{"formula": "F⁻ attack on a Ge(SiH3)(OH)2-SiH3 cluster representing SiGe with Ge–Si bond rupture in aqueous medium", "case": "associative attack at 1 molar etchant, with 4 more water molecules included explicitly", "xc": "ωB97M-V/SMD//B3LYP-D4", "remark": "this method missed its lab check", "ΔG(separated reactants → reactant complex) at 25 °C [kJ mol⁻¹]": 19.6, "relative Gibbs energy of TS1 (Ge-F formation, 25 °C, separated reactants taken as zero) [kJ mol⁻¹]": 31.6, "Gibbs free energy of the first intermediate (adduct) relative to the separated reactants at 25 °C [kJ mol⁻¹]": 26.9, "Gibbs free energy change ΔG on going from the separated reactants to the second TS (Ge–Si scission) at 25 °C [kJ mol⁻¹]": 118.8, "ΔG(IM2) relative to isolated reactants (bond cleaved, new group on central atom, T = 25 °C) [kJ mol⁻¹]": 114.8, "ΔG‡ of TS3 (step with 2 H transfers) with respect to the separated reactants at 25 °C [kJ mol⁻¹]": 132.7}
{"formula": "F⁻-assisted hydrolysis of the Si–Si bond in the silicon cluster model Si(SiH3)2(OH)-SiH3 in aqueous solution", "case": "reactants plus 3 explicit H2O, etchant conc. 1 M, direct non-adduct route", "xc": "ωB97M-V/C-PCM//B3LYP-D4", "remark": "this method missed its lab check", "ΔG(separated reactants → reactant complex) at 25 °C [kJ mol⁻¹]": 16.3, "G_TS1 − ΣG(isolated reactants) at 25 °C (forming Si–O and breaking Si–Si with H transfer) [kJ mol⁻¹]": 75.6, "G(intermediate) − G(separated reactants) at 25 °C (bond broken, new group on the center) [kJ mol⁻¹]": 59.5, "Gibbs free energy of the second transition state (H transfer) relative to the separated reactants at 25 °C [kJ mol⁻¹]": 65.5, "Gibbs free energy change from the separated reactants to the product complex at 25 °C [kJ mol⁻¹]": -75.1}
{"formula": "H3PO4 pathway for Si–O cleavage of the SiO_xN_y model cluster Si(NHSiH3)(OSiH3)(OH)-OSiH3 in water", "case": "associative attack at 1 molar etchant, with 3 more water molecules included explicitly", "xc": "LC-ωPBE-D3(BJ)/SMD//B3LYP-D4", "remark": "this method missed its lab check", "ΔG(separated reactants → reactant complex) at 25 °C [kJ mol⁻¹]": 29.5, "Gibbs free energy of the first intermediate (adduct) relative to the separated reactants at 25 °C [kJ mol⁻¹]": -4.5, "relative free energy at 25 °C of the adduct formed as the second intermediate, with the sum of the isolated reactants set to zero [kJ mol⁻¹]": 54.5, "Gibbs energy ΔG of the Si–O bond-breaking transition state TS3 at 25 °C referenced to infinitely separated reactants [kJ mol⁻¹]": 65.2, "Gibbs free energy change from the separated reactants to the product complex at 25 °C [kJ mol⁻¹]": 25.2}
{"formula": "aqueous hydrolysis of the germanium model compound Ge(GeH3)F2-GeH3 at the Ge-Ge bond", "case": "+3 explicit H2O, pure H2O, direct, no adduct", "xc": "ωB97M-V/C-PCM//B3LYP-D4", "remark": "this method missed its lab check", "ΔG(separated reactants → reactant complex) at 25 °C [kJ mol⁻¹]": 33.1, "G_TS1 − ΣG(isolated reactants) at 25 °C (forming Ge–O and breaking Ge–Ge with H transfer) [kJ mol⁻¹]": 152.3, "G(intermediate) − G(separated reactants) at 25 °C (bond broken, new group on the center) [kJ mol⁻¹]": 144.4, "Gibbs free energy change from the separated reactants to the product complex at 25 °C [kJ mol⁻¹]": 16.7}
{"formula": "F⁻-induced rupture of the Si–Si bond in the model silicon cluster Si(SiH3)2(OH)-SiH3 in water with NH4⁺ present", "case": "1 M pre-complexed etchant, +3 explicit H2O, associative route", "xc": "LC-ωPBE-D3(BJ)/SMD//B3LYP-D4", "remark": "this method missed its lab check", "ΔG(separated reactants → reactant complex) at 25 °C [kJ mol⁻¹]": 20.1, "relative Gibbs energy of TS1 (Si-F formation, 25 °C, separated reactants taken as zero) [kJ mol⁻¹]": 57.3, "Gibbs free energy of the first intermediate (adduct) relative to the separated reactants at 25 °C [kJ mol⁻¹]": 40.7, "ΔG(IM2) relative to isolated reactants (bond cleaved, new group on central atom, T = 25 °C) [kJ mol⁻¹]": 87.9, "Gibbs free energy change from the separated reactants to the product complex at 25 °C [kJ mol⁻¹]": -50.4}
{"formula": "breaking of the Al-N bond in a cluster model of AlN, Al(OH)2(H2O)-NHAl(OH)2(H2O), on reaction with HBr in the aqueous phase", "case": "1 M pre-complexed etchant, +3 explicit H2O, direct reaction, no adduct formed", "xc": "PBE0-D3(BJ)/SMD//B3LYP-D4", "remark": "this method missed its lab check; includes the metal's uptake of water; the metal may hold too few waters; forms with a further bridge, which can be much lower, were left out", "ΔG(separated reactants → reactant complex) at 25 °C [kJ mol⁻¹]": -32.8, "ΔGTS vs. isolated reactants (Al–Br formation + Al–N scission, T = 25 °C) [kJ mol⁻¹]": 31.6, "Gibbs free energy change from the separated reactants to the product complex at 25 °C [kJ mol⁻¹]": -54.2}
{"formula": "Sc-O bond breaking by OH⁻(aq) in Sc2O3 modeled as a Sc(OH)F(H2O)-OSc(OH)2(H2O) cluster", "case": "explicit solvation by 3 extra waters, 1 molar etchant, hydrolytic mechanism", "xc": "LC-ωPBE-D3(BJ)/SMD//B3LYP-D4", "remark": "this method missed its lab check; includes the metal's uptake of water; the metal may hold too few waters; forms with a further bridge, which can be much lower, were left out", "ΔG(separated reactants → reactant complex) at 25 °C [kJ mol⁻¹]": -81.1, "free energy barrier to Sc–O bond breaking measured from the isolated reactants at 25 °C [kJ mol⁻¹]": -36.8, "Gibbs free energy change from the separated reactants to the product complex at 25 °C [kJ mol⁻¹]": -46.1}
{"formula": "acid-promoted hydrolysis of the Zr–N linkage in Zr(OH)3-NHZr(OH)3, a molecular model of surface-oxidised zirconium nitride, by H3O⁺ in the aqueous phase", "case": "explicit solvation by 3 extra waters, 1 molar etchant, hydrolytic mechanism", "xc": "LC-ωPBE-D3(BJ)/SMD//B3LYP-D4", "remark": "this method missed its lab check; includes the metal's uptake of water; the metal may hold too few waters; forms with a further bridge, which can be much lower, were left out", "ΔG(separated reactants → reactant complex) at 25 °C [kJ mol⁻¹]": -160.7, "Gibbs free energy change from the separated reactants to the product complex at 25 °C [kJ mol⁻¹]": -184.7}
{"formula": "the aqueous cleavage of the Si-N bond of SiF3-NH2 (a cluster model of silicon nitride) by water", "case": "3 further explicit waters, in pure water, associative path", "xc": "DLPNO-CCSD(T)/CBS//B3LYP-D4 plus ωB97M-V/SMD solvation", "remark": "this method missed its lab check", "ΔG(separated reactants → reactant complex) at 25 °C [kJ mol⁻¹]": 23.8, "Gibbs free energy of the first intermediate (adduct) relative to the separated reactants at 25 °C [kJ mol⁻¹]": 14.6, "relative free energy at 25 °C of the adduct formed as the second intermediate, with the sum of the isolated reactants set to zero [kJ mol⁻¹]": 26.9, "Gibbs energy of the third reaction intermediate (adduct) minus the summed Gibbs energies of the individual reactants at 25 °C [kJ mol⁻¹]": -43.3, "Gibbs free energy of the fourth transition state (Si-N bond cleavage) relative to the separated reactants at 25 °C [kJ mol⁻¹]": -7.4, "Gibbs free energy change from the separated reactants to the product complex at 25 °C [kJ mol⁻¹]": -74.0}
{"formula": "aqueous-phase hydrolysis of the Ge-Si linkage by water in the GeH2(OH)-SiH3 cluster representing SiGe", "case": "+3 explicit H2O, pure H2O, direct, no adduct", "xc": "r²SCAN-D4/SMD//B3LYP-D4", "remark": "this method missed its lab check", "ΔG(separated reactants → reactant complex) at 25 °C [kJ mol⁻¹]": 8.7, "G(TS1) − G(separated reactants) at 25 °C (forming Ge–O and breaking Ge–Si with H transfer) [kJ mol⁻¹]": 160.2, "G(intermediate) − G(separated reactants) at 25 °C (bond broken, new group on the center) [kJ mol⁻¹]": 138.6, "Gibbs free energy change from the separated reactants to the product complex at 25 °C [kJ mol⁻¹]": -5.9}
{"formula": "aqueous cleavage of the B-O bond of B(OH)2-OSi(OH)3 (a cluster model of borosilicate glass) by HF2⁻ with NH4⁺", "case": "1 M pre-complexed etchant, +3 explicit H2O, associative route", "xc": "ωB97M-V/SMD//B3LYP-D4", "remark": "this method missed its lab check", "ΔG(separated reactants → reactant complex) at 25 °C [kJ mol⁻¹]": 20.2, "relative Gibbs energy of TS1 (B-F formation, 25 °C, separated reactants taken as zero) [kJ mol⁻¹]": 39.7, "Gibbs free energy of the first intermediate (adduct) relative to the separated reactants at 25 °C [kJ mol⁻¹]": 16.6, "Gibbs free energy of TS2 (2 H transfers) relative to the separated reactants at 25 °C [kJ mol⁻¹]": 28.3, "relative free energy at 25 °C of the adduct formed as the second intermediate, with the sum of the isolated reactants set to zero [kJ mol⁻¹]": 22.7, "Gibbs energy ΔG of the B–O bond-breaking transition state TS3 at 25 °C referenced to infinitely separated reactants [kJ mol⁻¹]": 38.5}
{"formula": "aqueous-phase Ge–H bond breaking by F⁻ attack on a GeH(GeH3)2–H cluster representing germanium", "case": "reactants plus 3 explicit H2O, etchant conc. 1 M, direct non-adduct route", "xc": "r²SCAN-D4/SMD//B3LYP-D4", "remark": "this method missed its lab check", "ΔG(separated reactants → reactant complex) at 25 °C [kJ mol⁻¹]": 32.9, "transition-state Gibbs energy with respect to the separated reactants at 25 °C (Ge-F bond forming, Ge-H bond breaking, hydrogen transfer) [kJ mol⁻¹]": 156.0, "Gibbs free energy change from the separated reactants to the product complex at 25 °C [kJ mol⁻¹]": 53.9}